DFT results

Task: estimate the PBEsol result for SrLaNi₂Sb₂ [No. 164].
Answer: heat of formation -0.78 eV per atom

Task: estimate the MACE-MPA-0 (machine-learned potential) result for Pb3Sn2S5 [R-3m].
Answer: heat of formation -0.49 eV per atom

Q: What does r²SCAN give for WRh2 [Cmcm]?
A: The heat of formation is -0.22 eV per atom.

Task: estimate the PBEsol result for Mg₃TaRh₄ [No. 166].
Answer: heat of formation -0.58 eV per atom